Simulation summary

[PET-OMAD-S (machine-learned potential)] BeMg3S4 (space group I-42m): elastic stiffness coefficient c44 = 31.14 GPa, VRH Poisson's ratio = 0.337, longitudinal sound velocity vl (polycrystalline) = 6.591 km s⁻¹, vt (polycrystal) = 3.269 km s⁻¹, Debye characteristic temperature from elastic data = 401.4 K
[PET-OMat-S (machine-learned potential)] RbCd4P2As (space group R-3m): elastic stiffness coefficient c44 = 17.62 GPa, VRH Poisson's ratio = 0.257, longitudinal sound velocity vl (polycrystalline) = 3.494 km s⁻¹, vt (polycrystal) = 1.998 km s⁻¹, Debye characteristic temperature from elastic data = 220.7 K
[PET-MAD-S 1.6 (machine-learned potential)] Ga2Al2N3Sb (space group R3m) (remark: doubtful: the cell is unstable against strain in DFT): elastic stiffness coefficient c44 = 3.42 GPa, VRH Poisson's ratio = 0.365
[MACE-MPA-0 (machine-learned potential)] MgPd6Ga (space group P4/mmm): elastic stiffness coefficient c44 = 64.38 GPa, VRH Poisson's ratio = 0.359, longitudinal sound velocity vl (polycrystalline) = 4.213 km s⁻¹, vt (polycrystal) = 1.978 km s⁻¹, Debye characteristic temperature from elastic data = 265.4 K